DFT results

Task: estimate the DFT-r2SCAN result for Sc2AlIn3N6 in No. 12.
Answer: average volume per atom 12 A^3/atom

Task: estimate the DFT-PBE result for MoRe3S4Te4 in No. 160 ((0001)-plane biaxial strain: +3%).
Answer: average volume per atom 23 A^3/atom